Calculated properties

1. zinc metal (Zn) (R-3m): r²SCAN+SOC electronic DOS in a window of about ±0.2 eV centered on the Fermi energy 0.225 states/eV per atom, average electron speed at the Fermi level 13.87 10⁵ m/s, direction-averaged Drude plasma frequency 9.290 eV, ω_p (basal plane) 8.874 eV, free-carrier plasma energy in the c direction 10.07 eV, mean ρ_0 × λ over crystal directions 8.963 10⁻¹⁶ Ω m² [measured: Zn (P63/mmc): plasma energy 10.01 eV, plasma energy 10 eV]
2. Zr3VC2N2 (P-6m2): DFT (PBEsol) electronic DOS in a window of about ±0.2 eV centered on the Fermi energy 0.374 states/eV per atom, shear modulus (VRH average) 149.5 GPa, VRH Young's modulus 377.8 GPa, elastic stiffness c11 473.9 GPa, elastic stiffness c12 141.0 GPa, elastic stiffness c13 185.0 GPa
3. MgZnSi (magnesium zinc silicide) (F-43m): LDA (VWN) electronic DOS in a window of about ±0.2 eV centered on the Fermi energy 0.179 states/eV per atom, average electron speed at the Fermi level 7.741 10⁵ m/s
4. CaRu3B2 (calcium ruthenium boride) (P6/mmm): WC electronic DOS in a window of about ±0.2 eV centered on the Fermi energy 1.024 states/eV per atom
5. Ir4NiSi2 (iridium nickel silicide) (R-3m): DFT (PBEsol) electronic DOS in a window of about ±0.2 eV centered on the Fermi energy 0.585 states/eV per atom
6. PbGe3 (lead germanide) (P-4m2): DFT (PBEsol) electronic DOS in a window of about ±0.2 eV centered on the Fermi energy 0.124 states/eV per atom, shear modulus (VRH average) 27.12 GPa, VRH Young's modulus 69.20 GPa, elastic stiffness c11 88.79 GPa, elastic stiffness c12 27.07 GPa, elastic stiffness c13 38.34 GPa
7. Au2Al2SeTe3 (P3m1): optB86b-vdW electronic DOS in a window of about ±0.2 eV centered on the Fermi energy 0.764 states/eV per atom
8. L10 VPt: OFR2 (remark: doubtful: the average over energy may be far from the value at the Fermi level itself, and can even change the other way) electronic DOS in a window of about ±0.2 eV centered on the Fermi energy 0.661 states/eV per atom
9. ZrNbAs (I4/mmm), +0.8% biaxial strain in the (001) plane: DFT (r2SCAN) electronic DOS in a window of about ±0.2 eV centered on the Fermi energy 0.504 states/eV per atom, E(ε) − E(0) 2.199 meV atom⁻¹, average in-plane normal stress (+ tensile, − compressive) 2.407 GPa
10. LaSn2Sb (lanthanum tin antimonide) (P4/mmm): DFT (PBEsol) electronic DOS in a window of about ±0.2 eV centered on the Fermi energy 0.604 states/eV per atom, shear modulus (VRH average) 26.56 GPa, VRH Young's modulus 69.88 GPa, elastic stiffness c11 93.82 GPa, elastic stiffness c12 55.79 GPa, elastic stiffness c13 48.06 GPa
11. Ta5Pt intermetallic (C2/m), (100) in-plane biaxial strain of +1.5%: r²SCAN+D3(BJ) electronic DOS in a window of about ±0.2 eV centered on the Fermi energy 0.626 states/eV per atom, E(ε) − E(0) 7.226 meV atom⁻¹, average in-plane normal stress (+ tensile, − compressive) 4.418 GPa
12. TiZr (I4/mmm): DFT (LDA) electronic DOS in a window of about ±0.2 eV centered on the Fermi energy 1.569 states/eV per atom
13. InGa2BAs4 (R3m): optB88-vdW electronic DOS in a window of about ±0.2 eV centered on the Fermi energy 0.037 states/eV per atom
14. V4Mo intermetallic (R-3m), under 12 GPa pressure: rev-vdW-DF2 electronic DOS in a window of about ±0.2 eV centered on the Fermi energy 1.284 states/eV per atom
15. ZnZr3N4 (I4/mmm): DFT (PBEsol) electronic DOS in a window of about ±0.2 eV centered on the Fermi energy 0.233 states/eV per atom, shear modulus (VRH average) 150.6 GPa, VRH Young's modulus 375.6 GPa, elastic stiffness c11 513.1 GPa, elastic stiffness c12 132.0 GPa, elastic stiffness c13 125.5 GPa
16. SrPd2Sn2 (C2/m): DFT (PBEsol) electronic DOS in a window of about ±0.2 eV centered on the Fermi energy 0.448 states/eV per atom, direction-averaged Drude plasma frequency 4.902 eV, mean ρ_0 × λ over crystal directions 15.10 10⁻¹⁶ Ω m²